DFT results

Ga₂Pt₂Pd₃ (space group C2/m)
functional: r2SCAN meta-GGA
electron occupation of the 4p subshell per gallium atom: 2.1
EF-referenced center of mass of the occupied Ga 4p partial DOS: -4.30 eV

C₇H₆N₂S₂ (space group P2₁/c)
functional: r2SCAN+rVV10
electron occupation of the 3p subshell per sulfur atom: 4.1
S 3p-band center vs. VBM (occupied states): -2.70 eV

Np₂CdLiO₈ (space group Cmm2)
functional: r2SCAN+U
electron occupation of the 4d subshell per cadmium atom: 9.9
Cd 4d-band center vs. VBM (occupied states): -6.58 eV
electron occupation of the 6d subshell per neptunium atom: 1.6
Np 6d-band center vs. VBM (occupied states): -3.52 eV
electron occupation of the 5f subshell per neptunium atom: 3.5
Np 5f-band center vs. VBM (occupied states): -1.91 eV

V3W3Al2 (space group R32)
functional: r2SCAN meta-GGA
electron occupation of the 3d subshell per vanadium atom: 3.9
EF-referenced center of mass of the occupied V 3d partial DOS: -1.57 eV
electron occupation of the 5d subshell per tungsten atom: 5.1
EF-referenced center of mass of the occupied W 5d partial DOS: -2.24 eV
electron occupation of the 3p subshell per aluminum atom: 2.5
EF-referenced center of mass of the occupied Al 3p partial DOS: -2.95 eV

SrPbZn2F8 (space group I-4)
functional: r2SCAN meta-GGA
electron occupation of the 2p subshell per fluorine atom: 5.7
F 2p-band center vs. VBM (occupied states): -2.69 eV

Rh2CuAl3 (space group Cmmm)
functional: r2SCAN meta-GGA
electron occupation of the 4d subshell per rhodium atom: 8.5
EF-referenced center of mass of the occupied Rh 4d partial DOS: -3.33 eV
electron occupation of the 3d subshell per copper atom: 9.7
EF-referenced center of mass of the occupied Cu 3d partial DOS: -3.95 eV
electron occupation of the 3p subshell per aluminum atom: 2.2
EF-referenced center of mass of the occupied Al 3p partial DOS: -4.54 eV

WTlRbCl₆ (space group P3̄1c)
functional: r2SCAN+U+rVV10
electron occupation of the 3p subshell per chlorine atom: 5.5
Cl 3p-band center vs. VBM (occupied states): -2.54 eV

SrTiF6·2H2O (space group P21/c)
functional: r2SCAN meta-GGA
electron occupation of the 3d subshell per titanium atom: 1.7
Ti 3d-band center vs. VBM (occupied states): -3.14 eV
electron occupation of the 2p subshell per oxygen atom: 5.0
O 2p-band center vs. VBM (occupied states): -2.39 eV
electron occupation of the 1s subshell per hydrogen atom: 0.3
H 1s-band center vs. VBM (occupied states): -5.53 eV

CaReO4Cl·2H2O (space group Cmcm)
functional: r2SCAN meta-GGA
electron occupation of the 3p subshell per chlorine atom: 5.6
Cl 3p-band center vs. VBM (occupied states): -0.28 eV

HfZn22 (space group Fd-3m)
functional: r2SCAN meta-GGA
electron occupation of the 5d subshell per hafnium atom: 4.3
EF-referenced center of mass of the occupied Hf 5d partial DOS: -2.09 eV
electron occupation of the 3d subshell per zinc atom: 10
EF-referenced center of mass of the occupied Zn 3d partial DOS: -7.99 eV

RuNiLaP₂ (space group I4̄m2)
functional: r2SCAN meta-GGA
electron occupation of the 5d subshell per lanthanum atom: 2.2
EF-referenced center of mass of the occupied La 5d partial DOS: -2.85 eV
electron occupation of the 4f subshell per lanthanum atom: 0.2
EF-referenced center of mass of the occupied La 4f partial DOS: -1.91 eV
electron occupation of the 3d subshell per nickel atom: 8.8
EF-referenced center of mass of the occupied Ni 3d partial DOS: -2.69 eV

C₇H₄O₂SZn (space group C2/c)
functional: r2SCAN+rVV10
electron occupation of the 2p subshell per oxygen atom: 4.8
O 2p-band center vs. VBM (occupied states): -4.05 eV
electron occupation of the 3p subshell per sulfur atom: 4.5
S 3p-band center vs. VBM (occupied states): -2.31 eV

NbVAs (space group Pnma)
functional: r2SCAN meta-GGA
electron occupation of the 4d subshell per niobium atom: 4.5
EF-referenced center of mass of the occupied Nb 4d partial DOS: -2.98 eV
electron occupation of the 3d subshell per vanadium atom: 4.1
EF-referenced center of mass of the occupied V 3d partial DOS: -2.16 eV
electron occupation of the 4s subshell per arsenic atom: 1.4
EF-referenced center of mass of the occupied As 4s partial DOS: -12.94 eV

PdRuNb₂ (space group P4/mmm)
functional: r2SCAN meta-GGA
electron occupation of the 4d subshell per niobium atom: 4.1
EF-referenced center of mass of the occupied Nb 4d partial DOS: -2.34 eV
electron occupation of the 4d subshell per ruthenium atom: 7.3
EF-referenced center of mass of the occupied Ru 4d partial DOS: -2.44 eV
electron occupation of the 4d subshell per palladium atom: 9.1
EF-referenced center of mass of the occupied Pd 4d partial DOS: -3.92 eV

V₃NiO₈ (space group C2)
functional: r2SCAN+U
electron occupation of the 3d subshell per nickel atom: 8.1
Ni 3d-band center vs. VBM (occupied states): -4.37 eV
electron occupation of the 3d subshell per vanadium atom: 2.9
V 3d-band center vs. VBM (occupied states): -4.98 eV
electron occupation of the 2p subshell per oxygen atom: 4.8
O 2p-band center vs. VBM (occupied states): -4.32 eV

Rb₄P₃ (space group Cmcm)
functional: r2SCAN+rVV10
electron occupation of the 4p subshell per rubidium atom: 6.0
Rb 4p-band center vs. VBM (occupied states): -12.50 eV
electron occupation of the 3p subshell per phosphorus atom: 4.1
P 3p-band center vs. VBM (occupied states): -2.26 eV